1T-HfS2 (P-3m1), interstitial Ti by r2SCAN+rVV10 with HSE06 band edges (remark: a lower state may be missing; a charge may not be stable) → E_ZPL (electron capture, initial charge +3) 0.95 eV, structural relaxation energy after a defect of charge +3 captures an electron 0.22 eV, mean phonon energy Eph for capture of an electron by the +3 charge state 36 meV, lower-bound Huang-Rhys factor for capture of an electron by the defect with charge +3 6.0, classical CC-diagram barrier to nonradiative electron trapping by a defect of charge +3 0.62 eV, PL FWHM (300 K, electron capture, initial charge +3) 0.27 eV
surface reaction SiH2OC(CF3)(CHC(CF3)(O))(ads) → hfac(ads) + SiH2(ads) on Ir(100), hfac: hexafluoroacetylacetonate by r2SCAN+rVV10//rev-vdW-DF2 (remark: the same calculation in rev-vdW-DF2 missed its lab check; the saddle is mainly another motion than the bond's breaking; further bonds break past the saddle) → Ea from the adsorbed reactant 0.29 eV
ZrHfO4 (Cmmm), palladium interstitial (Pd_i) by r2SCAN with HSE06 band edges (remark: a lower state may be missing; less sure for a partly filled d or f shell; the host's gap may be too narrow) → (+3/+2) defect level above the top of the valence band 1.75 eV, (+3/+2) defect level below the bottom of the conduction band 3.55 eV, (0/−2) defect level above the top of the valence band 4.50 eV, (0/−2) defect level below the bottom of the conduction band 0.80 eV
monoclinic ZrO2 (P21/c), pair made of tantalum replacing zirconium and a vacancy on the oxygen sublattice (Ta_Zr–V_O), charge +1, on the O site with 4 Zr at 2.15 to 2.27 Å, atom: O with 1 Ta at 1.94 Å and 2 Zr at 2.15 to 2.18 Å, 1.9 Å from the defect by PBEsol ΔSCF on r2SCAN geometries (remark: such values missed their lab check) → O 1s XPS chemical shift vs. the equivalent site in the defect-free crystal 0.58 eV, O 1s core-level binding energy shift relative to the average over O sites in the perfect crystal 0.36 eV
rock salt GaN with Sr on 4.17% of the cation sites and Hf on 4.17% of the cation sites, stress-free, one quasi-random Ga44Sr2Hf2N48 cell by HSE06 on r2SCAN+rVV10 geometries (remark: not checked against measurements) → VBM position with the wurtzite VBM as zero, anion-aligned 0.05 eV, CBM relative to wurtzite CBM (aligned at the anions) -1.07 eV
H/Si0.5Ge0.5(100)-(2×1) at a coverage of one H on each dimer atom, etch step Cl2(g) → Cl (on the site's neighbour Ge) + Cl (on the site's own Si), with the surface's Si-Ge parted (the first reaction of Cl2 near the Si-Si back bond of (*Ge)(*GeH)(*Si)SiH), at a site with one Si that starts bonded to H at 1.49, Si at 2.36, Ge at 2.40 and Ge at 2.45 Å, 1.22 nm² cell by HSE06-D3(BJ)//r2SCAN+rVV10 with a ωB97M-V cluster correction (remark: r2SCAN+rVV10 missed its lab check on barriers; another bond may react more easily; one random arrangement of the alloy) → barrier height ΔE‡ above the adsorbed pre-reaction complex 0.87 eV, ETS (relative to separated reactants) 0.69 eV, reverse activation energy 4.01 eV, effective barrier (largest energy rise from an earlier to a later state along the pathway) 0.87 eV
the reaction SiH2I2* → SiHI2* + H* on Si-terminated IrSi(011) (axes b < a < c) precovered with 8.9 Cl per nm², 1.57 nm² cell by harmonic transition-state theory on r2SCAN+rVV10//rev-vdW-DF2 (remark: the same calculation in rev-vdW-DF2 missed its lab check on clean surfaces' barriers; only an estimate, as no saddle converged) → log10 of the backward rate constant in site⁻¹ s⁻¹ at 300 °C and unit coverages -8.7, log10(reaction probability per collision from the gas) at 300 °C, site blocking by the layer ignored -10.2
GaP, pair made of magnesium replacing gallium and silicon replacing gallium (Mg_Ga–Si_Ga), charge 0, Cs symmetry, local vibrational mode: the 3rd highest of 4 found about its light atoms by r2SCAN → harmonic vibrational frequency shift on substituting ³⁰Si for the defect's ²⁸Si -8.0 1/cm
hydroxylated α-cristobalite SiO2(101) (single silanols, 4.9 OH/nm²), C atom (in C6H19N3Sb; bonded to 3 H and N; C-N 1.48 Å; one of 2 alike) of reacted Sb(NMe2)3 (turned into C6H19N3Sb (with H from the slab, on O)), coverage 0.61 per nm² by r2SCAN ΔSCF on r2SCAN+rVV10 geometries (remark: not checked against measurements; other products may be lower; less sure, as electrons probably drifted into a level that the hole pulls down) → core-level C 1s binding-energy shift (relative to C bonded to 3 H and N in gaseous Sb(NMe2)3) 0.86 eV
uncoated TiC(100) substrate, ordered monolayer of the phosphonic acid C4H11O3P (R-PO(OH)2 → RPO3H* + ½ H2, R = butyl), 4.29 molecules per nm², 2 per cell by rev-vdW-DF2 (remark: this kind of calculation missed its lab check; such changes were mostly too negative) → work function change upon coating -0.22 eV
gaseous Pt(Me-amd), name: (N,N'-dimethylacetamidinato)platinum by ωB97M-V//ωB97X-D3(BJ) (remark: not checked against measurements) → IE_ad 6.24 eV
clean Si(111) 2×2, adatom/rest-atom reconstructed, Zr atom (in Cl3Zr; bonded to 3 Cl, and to 2 Si of the surface) of reacted ZrCl4 (split into Cl3Zr (on Si) and Cl (on Si)), coverage 0.65 per nm² by r2SCAN on r2SCAN+rVV10 geometries (remark: the real surface's full reconstruction is left out; other products may be lower) → Bader charge on Zr in the ground state 2.08 e
sinoite (Si2N2O), oxygen–silicon divacancy (V_O–V_Si), in its lowest form at each charge by HSE06 (remark: the spin is unsure; the supercell may bias an open shell's anisotropy; not checked against measurements) → lowest eigenvalue of the elastic dipole tensor in charge state 0 (positive for lattice expansion) -0.5 eV, intermediate eigenvalue of the elastic dipole tensor in charge state 0 (positive for lattice expansion) 3.6 eV, maximum eigenvalue of the elastic dipole tensor Pij for q = 0 (positive = expansive) 4.2 eV
otherwise H-terminated Ge(001)-(2×1), reaction F* + H* → HF(g) (recombinative desorption) at facing atoms of two dimer rows (Ge-F and Ge-H), 2.56 nm² cell by transition-state theory on r2SCAN+rVV10 (remark: this method missed its lab check on barriers; a state with two lone dangling bonds may have a lower, spin-polarized form) → log10 of the rate constant in s⁻¹ at 300 °C -5.2, log10 of the rate constant in s⁻¹ at 400 °C -2.5, log10 of the rate constant in s⁻¹ at 500 °C -0.4
Pca2₁ ZrO2 with 12.5% Y on cation sites, compensated by vacancies on 3.12% of O sites, (001) film at +2% biaxial strain, one quasi-random Zr28Y4O62 cell, lowest unconstrained path found for polarization reversal in 32 formula units by LDA (remark: not checked against measurements; a more distorted form of the stress-free polar phase is lower) → energy barrier for polarization reversal 19.7 meV per formula unit
Al impurity at the Sigma 11 (113) symmetric tilt boundary about [1-10] in fcc Au, most stable site, one solute atom per 0.71 nm² by r2SCAN → shortest Al-Au distance from the solute 2.58 Å, net Bader charge of the Al solute 1.91 e, volume of the Voronoi polyhedron around the Al solute 16.5 Å3
cubic Zn4SeS3 (P-43m), zirconium replacing zinc (Zr_Zn), an ordered alloy by DD-RSH-CAM (remark: a charge may not be stable) → lowest stable charge state -1 e
gaseous Ir(OOH)Cl2 by PBE0-D3(BJ)//ωB97X-D3(BJ) (remark: a ground state's spin is unsure; strong spin-orbit coupling is left out) → singlet–triplet gap (ES − ET) -6.2 kJ/mol
atomic N on the Mo/Si-terminated tetragonal MoSi2(110) surface, the most weakly bound atom of an adsorbed layer of 9.3 N atoms/nm² (5 per cell), with the others left on the surface, most stable site by rev-vdW-DF2 (remark: the layer reconstructs the surface, and other reconstructions may be lower; metastable, as a structure with another adatom moved lies lower) → smallest of the three nitrogen vibration frequencies in the rigid-lattice approximation 371 1/cm, frequency ν of the second stiffest of the three localized N modes with the host held fixed 455 1/cm, highest of the three vibrational frequencies of N (host atoms fixed) 943 1/cm
CO adsorbed on Rh(211) already carrying 5.6 C adatoms per square nanometre, 1.07 nm² cell by rev-vdW-DF2 (remark: the surface itself rearranges; the layer has a lower arrangement that the search missed) → sum of net atomic Bader charges over the adsorbate -0.24 e, adsorbate-induced work function change 0.38 eV, highest unscaled harmonic adsorbate frequency ω_max 1854 1/cm
GaN, aluminum replacing gallium (Al_Ga), neutral by r2SCAN + T-matrix (remark: not checked against measurements) → frequency of the lowest phonon-scattering resonance, sharp or broad, determined from scattering phase shifts 7.5 THz
Cu(110) (clean surface), ordered monolayer of the carboxylic acid C19H38O2 (R-COOH → RCOO* + ½ H2, R = octadecyl), 5.58 molecules per nm², 1 per cell by rev-vdW-DF2 → gauche defect count of the molecular tails 0 per cell, average number of bonds between adsorbate and surface, Nb 2 per molecule, bond length ⟨r(O_mol–Cu_surf)⟩ 1.94 Å
surface reaction Al(CH3)2* → Al(CH3)* + CH3* on η2 CuAl(001) (Al/Cu termination, b < c < a setting) by optB88-vdW//rev-vdW-DF2 (remark: the same calculation in rev-vdW-DF2 missed its lab check) → Ea from the adsorbed reactant 0.32 eV
elementary step Si3H8* → SiH3SiHSiH3* + H* on CoSi(100) (Co/Si termination) precovered with 1.9 ethylcyclopentadienyl (EtCp) per nm², 1.56 nm² cell by RPBE//rev-vdW-DF2 (remark: the barrier may be too high, as the path starts above the reactants' lowest state) → Ea,rev (from separately adsorbed products) 0.89 eV, transition-state energy referenced to the vapour-phase reactant -0.65 eV